Simulation summary

- BaCa2P2 in P-3m1: PBEsol (remark: doubtful: it relaxed to a cell whose proportions differ from the given one's by over 8%) polycrystalline shear modulus in the Voigt-Reuss-Hill approximation 23.24 GPa, Hill Young's modulus EH 59.00 GPa, VRH Poisson's ratio 0.269, polycrystalline longitudinal elastic wave velocity vl 4.866 km/s, polycrystalline transverse sound velocity 2.734 km/s, elastic Debye temperature θD 292.0 K
- SnMgSi₂O₆ in C2/c: HSE06 calculated maximum bandgap in the neighbourhood of the Fermi energy 4.248 eV, calculated E_LUMO − E_HOMO 4.248 eV
- Cu₁₁Sb₃ in Pm, neutral copper-on-antimony antisite defect (CuSb) (site 1 of 3), copper-rich, 28 atoms/cell: HSE06 (remark: doubtful: it includes the strain energy of another functional's geometry) E_f 0.1 eV
- Rh₃Nb in Pm-3m, calcium atom occupying a niobium lattice site (CaNb), x_Ca = 12.5%: r2SCAN+SOC electronic density of states near the Fermi level (within about 0.4 eV) 0.652 states/eV per atom
- Ga₃NbZr₄ in I4/mcm: PBEsol electronic density of states near the Fermi level (within about 0.4 eV) 0.960 states/eV per atom, polycrystalline shear modulus in the Voigt-Reuss-Hill approximation 55.75 GPa, Hill Young's modulus EH 146.2 GPa, single-crystal elastic constant C11 226.5 GPa, single-crystal elastic constant C12 92.84 GPa, single-crystal elastic constant C13 79.86 GPa
- FeNi2 in Cmcm, (001) surface, 7.0 Å film: HSE06 (remark: doubtful: it includes the strain energy of another functional's geometry) E_surf 2.2 J/m2
- AlGaNP in P-4m2, lead atom occupying an aluminum lattice site (PbAl), 1/8 substitution: LDA electronic density of states near the Fermi level (within about 0.4 eV) 0.074 states/eV per atom
- SnCdNa₂Cl₆ in R3, sulfur atom occupying a chlorine lattice site (SCl) (site 1 of 2), 1/24 substitution: HSE06 calculated maximum bandgap in the neighbourhood of the Fermi energy 1.500 eV, calculated E_LUMO − E_HOMO 1.093 eV, total spin moment ms of the cell 1 Bohr magnetons, maximum site-projected spin moment 0.236 Bohr magnetons
- BiInAu₂Ba in I-4m2: PBEsol heat of formation -0.5 eV atom⁻¹
- MoIrRh3Ni3 in P-4m2: r²SCAN average volume per atom 13 Å^3/atom
- InNb in I4/mmm: r²SCAN electronic density of states near the Fermi level (within about 0.4 eV) 0.601 states/eV per atom
- MnMg₂O₃ in Immm: optPBE-vdW maximum site-projected spin moment 4.341 Bohr magnetons